crystal  space group  case  experiment  functional  remark  result
rhombohedral ordered In1.5Al0.5O3  R3, no. 146  -  -  PBEsol+D3(BJ)  doubtful: it includes the strain energy of another functional's geometry  formation energy -2.01 eV/atom
monoclinic AlGa2In3N6  Cm, no. 8  substitutional germanium impurity at the gallium site (site 1 of 2), 1 out of 6  -  r2SCAN+rVV10  -  substitution energy 1.50 eV
KInS2  R-3m  (11-20) surface, 3.9 Å film  -  PBE0@PBE  -  calculated band gap 4.31 eV
trigonal MoNbCN(11-20) slab  P3m1, no. 156  5.9 Å thick film  -  GGA-PBE  -  work function 3.76 eV
GaAlN2  Cm  Ge substituting for Ga (site 1 of 3), 1 in 9  -  LDA  doubtful: it includes the strain energy of another functional's geometry  substitution energy 2.78 eV
ordered In0.5Ga0.5N  -  thin (11-20)-oriented layer, thickness: approx. 8 Å, indexing: ordered cell  -  LDA  -  calculated band gap 0.78 eV
chalcopyrite SnCdSb2  -  substitutional indium impurity at the tin site, 25% In doping, +0.75% biaxial strain in the (001) plane  -  PBEsol+D3(BJ)  -  calculated gap between filled and empty levels 0.000 eV
Mg6S3Te2Se  P31m  (10-10) surface, 12.8 Å film  -  GGA-PBE  -  ionization potential 5.95 eV
cubic ordered KBr0.75Cl0.25  Im-3m, no. 229  -  -  GGA-PBEsol  -  volume 29.2 Å³/atom
fluorite-type lutetium dihydride  Fm-3m, no. 225  -  -  LDA  -  density of states within about 0.4 eV of the Fermi level 0.200 states/eV per atom
orthorhombic Sn3Ba5  Fmmm, no. 69  substitutional indium impurity at the tin site (8-fold site), 1 out of 12  -  r²SCAN  -  density of states within about 0.4 eV of the Fermi level 0.553 states/eV per atom
tetragonal zinc telluride (ZnTe)  I-4m2, no. 119  at a (001) biaxial strain of -1%  unstrained ZnTe (cubic, F-43m): band gap 2.26 eV (300 K)  LAK  -  calculated widest gap near the Fermi level 1.896 eV; calculated gap between filled and empty levels 1.896 eV
rhombohedral GaIn4PAs4  R3m, no. 160  -  -  GGA-PBEsol  -  formation energy -0.21 eV/atom
orthorhombic ordered Hf0.5Ti0.5Te5  Amm2, no. 38  two-dimensional crystal, 1L  -  PBE+D3(BJ)  -  work function 4.44 eV
orthorhombic Ga2InPAs2(1 0 0) slab  Imm2, no. 44  8.1 Å thick film  -  r²SCAN  -  calculated smallest direct gap 1.533 eV
orthorhombic Hf2SnSiO8  Immm, no. 71  -  -  GGA-PBEsol  -  lattice constant a 6.158 Å; lattice constant b 6.590 Å; lattice constant c 6.592 Å
tetragonal Bi2LaLi(1 0 0) slab  P4/nmm, no. 129  9.1 Å thick film  -  PBEsol+D3(BJ)  doubtful: it includes the strain energy of another functional's geometry  surface energy 1.36 J/m2
Co2GeSi  P21  (100) surface, 9.1 Å film  -  GGA-PBEsol  -  work function 4.60 eV
Sc3C2F  P-3m1  -  -  r²SCAN  -  lattice constant a 3.337 Å; lattice constant c 8.232 Å
monoclinic AlGaO3(0 0 1) slab  -  5.6 Å thick film  -  HSE06@PBE  -  electron affinity 5.07 eV
orthorhombic W3CrC2N2  Fmm2, no. 42  neutral vacancy on the tungsten sublattice (next to 4 C and 2 N), (001) biaxial strain ε = -2.4% (indexed on the ordered crystal's axes), 24 atoms per cell, elemental reference states  -  GGA-PBEsol  -  formation energy 3.75 eV
SnGeSi2O8  Pm  Al substituting for Si (site 1 of 2), 25% Al  -  HSE  -  calculated widest gap near the Fermi level 3.706 eV; calculated gap between filled and empty levels 0.000 eV
rhombohedral AlInMgO4  R3m, no. 160  neutral aluminum-on-indium antisite defect, 28-atom supercell  -  LAK  -  calculated widest gap near the Fermi level 3.425 eV; calculated gap between filled and empty levels 3.425 eV
tetragonal Ru2CaSrO6  I-42m, no. 121  -  -  LDA  doubtful: it includes the strain energy of another functional's geometry  formation energy -2.35 eV/atom